Computed values

formula & space group & method & reflectivity for light of wavelength 450 nm [%] & reflectivity for light of wavelength 550 nm [%] & reflectivity for light of wavelength 633 nm [%] & reflectivity for light of wavelength 650 nm [%] \\
\hline
Zn$_5$Au$_6$Zr & Cmmm, #65 & DFT (r2SCAN) & 69 & 66 & 66 & 67 \\
YMoGe & Pnma & DFT (r2SCAN) & 48 & 50 & 52 & 52 \\